Formula; Space group; System; Method; Remark; Calculated energy gap [eV]
MgCuP; F-43m; -; TASK; -; 1.49
ordered HgSi0.5Ge0.5Se; Pc, monoclinic; -; vdW-DF2; doubtful: it relaxed to a cell whose proportions differ from the given one's by over 8%; 0.81
Ba2 O9 Sr1 W2; R-3m, rhombohedral; +3.38% shear strain between [1-100] and [0001]; SCAN0; -; 5.12
Ba2 Ca1 Pb1 Te4; P2/m, monoclinic; -; HSE06; -; 2.55